| formula | space group | system | method | remark | result |
|---|---|---|---|---|---|
| SiHF₃ adsorbed on the Rh(111) surface | - | - | detailed balance with unit sticking on r2SCAN+rVV10//rev-vdW-DF2 | the same calculation in rev-vdW-DF2 missed its lab check on binding energies; some starts fell apart, so it may be short-lived; the slab's lower magnetic state isn't used | common logarithm of the desorption rate coefficient k_des in s⁻¹ at 200 °C 11.9; common logarithm of the desorption rate coefficient k_des in s⁻¹ at 300 °C 12.4; common logarithm of the desorption rate coefficient k_des in s⁻¹ at 400 °C 12.7 |
| amorphous In-Zn oxide (In:Zn = 5:1) | - | O atom (bonded to 3 In and 1 Zn at 2.01 to 2.28 Å), defect-free, quenched sample 1 | r2SCAN with semicore states | such values missed their lab check; a learned potential made the glass | C_Q(¹⁷O) -3.17 MHz |
| SiHCl₂_ad → SiCl₂_ad + H_ad on the (010) facet of ScSi terminated by both Sc and Si (axis lengths c < a < b) | - | - | harmonic transition-state theory on r2SCAN+rVV10//rev-vdW-DF2 | the same calculation in rev-vdW-DF2 missed its lab check on barriers; the path may rise further; only an estimate, as no saddle converged; a reactant or product has no intact minimum; further bonds break past the saddle | log10 k_b (s⁻¹ per site, unit coverages) at 300 °C 7.5 |
| hydroxylated monoclinic ZrO2(001), with 7.5 bridging OH per nm² | - | Cl atom (in ClMoO2; bonded to Mo; accepting an H bond from O) of the adsorbed product of the step O-H* + MoO2Cl2 → O-MoO2Cl* + HCl, coverage 0.93 per nm² | PBEsol ΔSCF on r2SCAN+rVV10 geometries | its lab check passed, but had no case like this; the product may have lower forms | chlorine 2p3/2 ionisation energy referred to the adsorbate-free surface's vacuum level after calibration against a single measured line 203.53 eV |
| low-density a-InGaZnO₄ (ρ = 5.53 g/cm³) | - | O atom (bonded to 3 In at 2.09 to 2.17 Å), melt-quench model no. 1, without defects | HSE06 on r2SCAN geometries | such values missed their lab check; a learned potential made the glass | C_Q(¹⁷O) 6.22 MHz |
| amorphous InGaZnO_x (In/Ga/Zn molar ratio 4/2/3) | - | O atom (bonded to 2 In, 1 Ga and 1 Zn; 3.52 Å from the defect) at an O vacancy (charge 0; the missing O was bonded to 1 In, 1 Ga and 1 Zn; nearest metals In at 1.4 Å, Zn at 1.9 Å, Zn at 2.7 Å, Ga at 3.1 Å and In at 3.4 Å) | LAK on r2SCAN geometries | such values missed their lab check; a learned potential made the glass; the sign means little, as η is near 1 | C_Q(¹⁷O) 3.10 MHz |
| isolated neutral F–Pt diatomic system | - | lowest-energy electronic solution found, vs. two non-interacting atoms | scalar-relativistic CCSD(T) | not checked against measurements; lacks spin-orbit coupling, which matters here | interatomic potential at 0.8 Å 186.5 eV; interatomic potential at 0.9 Å 111.7 eV; interatomic potential at 1 Å 66.60 eV; interatomic potential at 1.1 Å 38.47 eV; interatomic potential at 1.2 Å 20.92 eV; interatomic potential at 1.3 Å 10.16 eV |
| Ga-Zn-O in the amorphous phase (Ga:Zn at. ratio 1:2) | - | Ga atom (neighbours O at 1.83, 1.83, 1.85 and 1.89 Å; nearest metal Zn at 2.84 Å; 3.99 Å from the defect) at an O vacancy (charge +1; the missing O was bonded to 4 Zn; nearest metals Zn at 1.8 Å, Zn at 2.4 Å, Zn at 2.5 Å, Zn at 2.5 Å and Ga at 3.2 Å) | r2SCAN | not checked against measurements; a learned potential made the glass; this method's Ga and In couplings were 30 to 70% too small in two measured radicals; the isotropic part lacks core polarization; this form is never the stable one in HSE06 | Fermi contact term of the ⁶⁹Ga nucleus 39.0 MHz; gallium-69 principal hyperfine value of least magnitude 37.7 MHz; intermediate-magnitude principal component of the gallium-69 hyperfine interaction 37.8 MHz; ⁶⁹Ga HFC tensor principal value of greatest magnitude 41.4 MHz |
| amorphous Si:H at 10 at.% H concentration (cell composition H₁₂Si₁₀₈) | - | reaction Si-H + H2O → Si-OH + H2 of one molecule with one Si-H bond, at one 1.49 Å bond picked as typical, with the attacked Si bonded to H at 1.49, H at 1.49, Si at 2.30 and Si at 2.30 Å, and the leaving H to 1 Si | r2SCAN+rVV10 | barely checked against measurements; a learned potential made the glass; probably about 0.2 eV too low, to judge by coupled cluster on molecules | E_a (from the molecule's lowest state next to the bond) 1.19 eV |
| the gas-phase dissociation H2O → OH + H | - | - | r2SCAN-D4//ωB97X-D3(BJ) | not checked against measurements | bond dissociation energy D_0 4.87 eV |
| C₂H₅I → CH₃CHI + H (gas phase) | - | parent molecule: iodoethane | CCSD(T)//ωB97X-D3(BJ) | not checked against measurements | bond dissociation energy D_0 4.17 eV |
| F-loss channel forming GeFI₂⁻ in DEA to gaseous GeF₂I₂ | - | - | B2GP-PLYP-D3(BJ)//ωB97X-D3(BJ) | not checked against measurements | E_th (thermochemical, 0 K) 1.22 eV |
| the gas-phase dissociation PMe2 → PMe + CH3 | - | - | B2GP-PLYP-D3(BJ)//ωB97X-D3(BJ) | not checked against measurements | bond dissociation energy D_0 2.81 eV |
| Ru(0001), with a quarter layer of O in hcp hollows (2×2) | - | Cl atom (bonded to B, and to 2 Ru of the surface) of intact adsorbed BCl3, coverage 0.99 per nm² | RPBE ΔSCF on r2SCAN+rVV10 geometries | its lab check passed, but had no case like this; at best metastable, as a reacted form is lower | Fermi-referenced Cl 2p3/2 XPS binding energy calibrated to a single measured peak 199.10 eV |
| α-cristobalite SiO2(101) with 4.9 single silanols per nm² | - | etch step (*O)3TiF + H2O(g) → (*O)2TiF(OH)···*OH (H2O adding across the Ti-O back bond; Ti in place of the reacting Si atom), 1.63 nm² cell | transition-state theory on HSE06-D3(BJ)//r2SCAN+rVV10 with a CCSD(T) cluster correction | r2SCAN+rVV10 missed its lab check on barriers | log₁₀ of the barrier-crossing rate (s⁻¹ per free site) from the gas phase at 25 °C and 1 Torr -0.1; log₁₀ of the barrier-crossing rate (s⁻¹ per free site) from the gas phase at 250 °C and 1 Torr 0.8; log₁₀ of the barrier-crossing rate (s⁻¹ per free site) from the gas phase at 600 °C and 1 Torr 1.4; decadic logarithm of the barrier-crossing rate constant in s⁻¹ from the adsorbed state at 25 °C 1.2; decadic logarithm of the barrier-crossing rate constant in s⁻¹ from the adsorbed state at 250 °C 6.3; decadic logarithm of the barrier-crossing rate constant in s⁻¹ from the adsorbed state at 600 °C 9.0 |
| Ba₂Cu₃P₄ | Ibam | r²SCAN geometry, c < a < b setting | LAK | - | average Fermi velocity 4.90 ×10⁵ m/s |
| gaseous Os(OH)2 | - | name: dihydroxoosmium | binary-encounter-Bethe (BEB) theory on Hartree-Fock orbitals with an ωB97M-V threshold | not checked against measurements; its ionization threshold is unsure; Hartree-Fock's electronic state may differ from DFT's; a ground state's spin is unsure | total cross section for ionization by electron impact at 10 eV 0.165 Å²; total cross section for ionization by electron impact at 12 eV 0.566 Å²; total cross section for ionization by electron impact at 15 eV 1.45 Å²; total cross section for ionization by electron impact at 20 eV 3.25 Å²; total cross section for ionization by electron impact at 30 eV 5.92 Å²; total cross section for ionization by electron impact at 50 eV 8.17 Å² |
| Si dangling bond (backed by two O and one Si) with added F near the interface of SiO2 on Si0.75Ge0.25(110) strained to Si | - | 1.4 Å from interface 1 on the amorphous SiO₂ side | HSE06 | one site in one model; the site was built around H, so may be tight; a lower structure may be missing; not checked against measurements | binding energy (positive if bound) relative to interstitial F 9.5 Å into the Si0.75Ge0.25 (Fermi level at the VBM of Si0.75Ge0.25) 3.26 eV; binding energy (positive if bound) relative to interstitial F 9.5 Å into the Si0.75Ge0.25 (Fermi level at mid-gap of Si0.75Ge0.25) 4.05 eV; binding energy (positive if bound) relative to interstitial F 9.5 Å into the Si0.75Ge0.25 (Fermi level at the CBM of Si0.75Ge0.25) 3.80 eV |
| gas-phase reaction AuMe(NCMe) → AuMe + MeCN | - | NCMe: acetonitrile | ωB97M(2)//PBE0-D3(BJ) | this method missed its lab check | enthalpy of bond dissociation at 298 K 113.0 kJ mol⁻¹ |
| (203) symmetric tilt boundary with tilt axis [010] in C11b WSi₂ | - | - | LAK + Landauer transport | the same calculation in r2SCAN missed its lab check on pure metals' clean boundaries; a lower structure may exist; sensitive to the cell, as the crystal has few channels | area-specific resistance 12.1 fΩ m²; 1 − T̄ (T̄ = mean electron transmission probability) 63.7 %; G/A (Landauer) 0.05280 ×10¹⁵ S/m² |
| baddeleyite-type HfO₂ | - | molybdenum in an interstitial position, charge -1, spin 1/2, about C1 symmetry, nucleus: Mo with 5 O at 2.12 to 2.36 Å and 3 Hf at 2.53 to 2.82 Å, part of the defect and with the most spin | DD-PBE0 on HSE06 geometries | - | N↑ − N↓ in the atom's Voronoi cell 0.892 electrons |
| amorphous In-Zn oxide (In:Zn = 1:3) | - | nearest metal to an H on metal at an O vacancy holding two H (charge 0) | HSE06 on r2SCAN geometries | such values missed their lab check; a learned potential made the glass; some sites include a lasting rearrangement of the glass | ⁶⁷Zn QCC magnitude (C_Q), avg. of 7 sites where the metal is Zn 20.3 MHz; ⁶⁷Zn C_Q magnitude (min of 7 Zn sites) 14.6 MHz; ⁶⁷Zn C_Q magnitude (max of 7 Zn sites) 30.8 MHz; spread (1 s.d.) in the absolute value of the nuclear quadrupole coupling constant C_Q of ⁶⁷Zn among 7 sites where the atom is zinc 5.2 MHz |
| gaseous IrCp(CO)(N2)⁻ | - | doublet, in loosely held pieces, anion of: carbonyl(cyclopentadienyl)(dinitrogen)iridium | ωB97X-D3(BJ) | - | distance between the closest pair of iridium and carbon atoms 1.801 angstrom; distance between the closest pair of iridium and nitrogen atoms 4.060 angstrom |
| gaseous InH2Et | - | - | PBE0-D3(BJ) | - | In-H internuclear separation (center-ligand) 1.733 angstrom; In-C internuclear separation (center-ligand) 2.166 angstrom; intrinsic atomic orbital charge on the central In 0.68 e; net atomic charge of the central indium atom by Bader partitioning 1.13 e |
| Al(CH₃CH(CH₂)CH₃)2Br/γ-TiAl(110) (Al-terminated) | - | - | rev-vdW-DF2 | some starts fell apart, so it may be short-lived | max. C-C bond length (adsorbate) 1.55 angstrom |
| Ta vacancy (V_Ta) in amorphous Ni₅₀Ta₅₀ | - | site average | PBEsol on r2SCAN geometries | not checked against measurements; a learned potential made the glass; only 2 sites gave a value; sites were chosen for an easy hop of the host's atom | E_f (vs. bulk Ta) 2.35 eV |
| Au | Fm3̄m | free-standing (111) slab, 3.1 nm thick,, 13 atomic layers thick, [12̄1] transport direction, T = 300 K | RPBE on rescaled r2SCAN geometries | not checked against measurements | width-normalised ballistic conductance for a chemical potential shift of -0.2 eV 31.8 G₀/nm; width-normalised ballistic conductance for a chemical potential shift of -0.1 eV 32.1 G₀/nm; width-normalised ballistic conductance for a chemical potential shift of +0.1 eV 33.1 G₀/nm; width-normalised ballistic conductance for a chemical potential shift of +0.2 eV 33.4 G₀/nm |
| clean w-ZnO(101̄0) | - | reaction Zn* + 2 iPrOH(g) → Zn vacancy holding 2 H + Zn(OiPr)2(g) at a top Zn atom (originally bonded to 3 O), surface unit cell of 1.34 nm² | ωB97M-V//r2SCAN+rVV10 | r2SCAN+rVV10 missed its lab check on which materials etch | ΔE_overall per atom removed 0.80 eV |
| gaseous CF3CH=CF2 | - | name: 1,1,3,3,3-pentafluoropropene | ωB97M-V//ωB97X-D3(BJ) | - | vertical ionisation energy (VIE) 11.11 eV; IP_ad 10.57 eV; EA (adiabatic) 0.03 eV |
| loss of one H atom from adsorbed CoH(PF₂)(PF₃)₂ to the Al/Co-terminated CoAl(110) surface, leaving Co(PF₂)(PF₃)₂* and H* | - | - | harmonic transition-state theory on RPBE//rev-vdW-DF2 | the program warned about an electronic state | log10 k_fwd (s⁻¹) at 200 °C 12.4; log10 k_fwd (s⁻¹) at 300 °C 12.6; log10 k_fwd (s⁻¹) at 400 °C 12.7; log10 k_b (s⁻¹ per site, unit coverages) at 300 °C 10.2 |
| gaseous SiH3OCH(CH3)2 | - | N₂ bath gas at 100 Pa, reactant at 10 Pa | unimolecular rate theory on CCSD(T)//PBE0-D3(BJ) | the same calculation in ωB97M-V missed its lab check on main-group rates | log10 of the total rate of unimolecular breakdown in one step, in s⁻¹, at 100 °C -22.6; log10 of the total rate of unimolecular breakdown in one step, in s⁻¹, at 200 °C -14.9; log10 of the total rate of unimolecular breakdown in one step, in s⁻¹, at 300 °C -9.9; log10 of the total rate of unimolecular breakdown in one step, in s⁻¹, at 400 °C -6.4; temperature giving a total first-order rate constant of 0.01 s⁻¹ for one-step unimolecular decomposition 580 °C |
| regular Si-O bond near the interface of HfO2/SiO2 on Si0.75Ge0.25(001) strained to Si | - | 0.5 Å into the amorphous SiO2 from interface 1, the upper (001) face of Si0.75Ge0.25 against SiO2, total charge 0, reaction: Si-O + H2O → Si-OH + H-O | r2SCAN | one path at one site in one model; the end differs between HSE06 and r2SCAN; not checked against measurements | activation energy for the reverse reaction, E_a,r 0.68 eV; ΔE_rxn 2.02 eV |